First-principles data

According to r2SCAN, tetragonal Mg2Au3Sn [P4/mmm, No. 123] (remark: metallic, and in good metals electrons carry most of the heat) has a bulk over shear modulus of 4.52, a longitudinal sound speed of 3.23 km/s, a transverse sound speed of 1.33 km/s, a mean sound speed of 1.51 km/s, a Debye temperature of 169 K and a minimum lattice thermal conductivity of 0.46 W/(m K).
According to r2SCAN, Co2GaGe [P4/mmm] has an elastic constant (C11) of 270 GPa, an elastic constant (C12) of 139 GPa, an elastic constant (C13) of 138 GPa, an elastic constant (C33) of 264 GPa, an elastic constant (C44) of 46.2 GPa and an elastic constant (C66) of 53.8 GPa.
At the HSE06 level, monoclinic Ba2NpO2(PO4)2 [C2/m, No. 12] shows a computed band gap of 3.70 eV.
According to r2SCAN+rVV10 shifted to the HSE06 gap, tetragonal Cs2RbMg2Br7 [I4/mmm, No. 139] has a refractive index at long wavelengths of 1.76, an electronic permittivity of 3.10, a refractive index at 589 nm of 1.79, a birefringence at long wavelengths of 0.003, a birefringence at 589 nm of 0.003 and a Abbe number of 35.